Simulation summary

At the r2SCAN+rVV10 with HSE06 band edges level, the SiO2(100) (P41212)/BiSe2(100) (C2/m) heterointerface shows a valence offset (film less substrate) of -2.95 eV and a conduction offset (film less substrate) of 3.91 eV.
At the r2SCAN+rVV10 with HSE06 band edges level, the 6H SiC(0001)B/TlI(010) (Cmcm) heterointerface shows a valence offset (film less substrate) of 0.24 eV and a conduction offset (film less substrate) of 1.02 eV.
According to r2SCAN+rVV10 with HSE06 band edges, the ZnSnP2(101) (I-42d)/CuInS2(101) (I-42d) heterointerface, fit 2 (remark: this method missed its lab check) has a valence offset (film less substrate) of 0.48 eV.
According to r2SCAN+rVV10 with HSE06 band edges, the Ba2BiSbO6(01-12) (R-3)/Cu2CdGeTe4(001) (I-42m) heterointerface has a valence offset (film less substrate) of -0.58 eV and a conduction offset (film less substrate) of 1.56 eV.
At the r2SCAN+rVV10 with HSE06 band edges level, the Ca3Ti2O7(100) (Cmc21)/Bi2GeO5(100) (Cmc21) heterointerface (remark: this method missed its lab check) shows a valence offset (film less substrate) of 0.13 eV and a conduction offset (film less substrate) of 0.73 eV.
At the r2SCAN+rVV10 with HSE06 band edges level, Imma MgB7(001) on R-3m Bi2GeTe4(0001) (remark: this method missed its lab check) shows a valence offset (film less substrate) of -0.27 eV and a conduction offset (film less substrate) of 1.77 eV.
According to DFT-HSE06, the Ga2AsP(001) (P-4m2) [zincblende (100)]/CuCl(100) (F-43m) heterointerface, fit 2 (remark: not checked against measurements) has a valence offset (film less substrate) of -0.18 eV.
At the r2SCAN+rVV10 with HSE06 band edges level, the GaP(100) (F-43m)/AlInAs2(001) (P-4m2) [zincblende (100)] heterointerface (remark: this method missed its lab check) shows a valence offset (film less substrate) of -0.01 eV.
At the r2SCAN+rVV10 level, the MgGeAs2(001) (I-42d)/InP(100) (F-43m) heterointerface (remark: not checked against measurements) shows a valence offset (film less substrate) of 0.16 eV.
At the r2SCAN+rVV10 with HSE06 band edges level, the BiSe2(100) (C2/m)/BAs(110) (F-43m) heterointerface shows a valence offset (film less substrate) of 0.04 eV and a conduction offset (film less substrate) of -1.01 eV.
According to r2SCAN+rVV10 with HSE06 band edges, the BaTiO3(100) (Amm2)/BiSe2(100) (C2/m) heterointerface has a valence offset (film less substrate) of -2.60 eV and a conduction offset (film less substrate) of 0.21 eV.
At the r2SCAN+rVV10 with HSE06 band edges level, the Ba4Ta2O9(0001) (P63/m)/Sb2TeSe2(0001) (R3m) heterointerface (remark: this method missed its lab check) shows a valence offset (film less substrate) of -0.05 eV.
At the r2SCAN+rVV10 with HSE06 band edges level, the NiPS3(001) (C2/m)/GeO2(10-10) (P3121) heterointerface shows a valence offset (film less substrate) of 3.08 eV and a conduction offset (film less substrate) of 0.58 eV.
At the r2SCAN+rVV10 with HSE06 band edges level, the CsO(010) (Immm)/PbSe(111) (Fm-3m) heterointerface (remark: this method missed its lab check) shows a valence offset (film less substrate) of 0.09 eV and a conduction offset (film less substrate) of 3.16 eV.
According to r2SCAN+rVV10 with dielectric-dependent hybrid r2SCAN band edges, the CuAlSe2(101) (I-42d)/MgGeP2(101) (I-42d) heterointerface, fit 2 (remark: this method missed its lab check) has a valence offset (film less substrate) of 0.02 eV.
At the r2SCAN+rVV10 with HSE06 band edges level, the GeSb2Te4(0001) (R-3m)/K3P(0001) (P63/mmc) heterointerface (remark: this method missed its lab check) shows a valence offset (film less substrate) of -0.01 eV and a conduction offset (film less substrate) of -0.76 eV.
At the r2SCAN+rVV10 with HSE06 band edges level, F-43m AlSb(110) on R-3c InF3(10-14) shows a valence offset (film less substrate) of 5.85 eV and a conduction offset (film less substrate) of 0.96 eV.
At the r2SCAN+rVV10 with HSE06 band edges level, P-4m2 AlInAs2(001) [zincblende (100)] on I-42d CdSnAs2(100), fit 4 (remark: not checked against measurements) shows a valence offset (film less substrate) of -0.30 eV.
According to r2SCAN+rVV10 with HSE06 band edges, the CdSnP2(100) (I-42d)/ZnSnAs2(100) (I-42d) heterointerface, fit 2 (remark: not checked against measurements) has a valence offset (film less substrate) of -0.46 eV and a conduction offset (film less substrate) of 0.10 eV.
At the r2SCAN+rVV10 with HSE06 band edges level, the YTaO4(001) (P2/c)/Bi2Te3(0001) (R-3m) heterointerface shows a valence offset (film less substrate) of -3.05 eV and a conduction offset (film less substrate) of 2.49 eV.
According to r2SCAN+rVV10, the ZnGeAs2(101) (I-42d)/AgInS2(101) (I-42d) heterointerface, fit 2 (remark: this method missed its lab check) has a valence offset (film less substrate) of 0.35 eV and a conduction offset (film less substrate) of 0.16 eV.
According to r2SCAN+rVV10 with HSE06 band edges, the OsP2(101) (Pnnm)/GaSb(100) (F-43m) heterointerface has a valence offset (film less substrate) of -0.56 eV and a conduction offset (film less substrate) of 0.20 eV.
At the r2SCAN+rVV10 with HSE06 band edges level, the Pb2ZrTiO6(110) (I4mm) [perovskite (100)]/Li3TaO4(001) (C2/c) heterointerface shows a valence offset (film less substrate) of 1.15 eV and a conduction offset (film less substrate) of -1.90 eV.
At the r2SCAN+rVV10 with HSE06 band edges level, the NiO(100) (Fm-3m)/Pb2ZrTiO6(110) (I4mm) [perovskite (100)] heterointerface shows a valence offset (film less substrate) of 0.36 eV and a conduction offset (film less substrate) of 1.87 eV.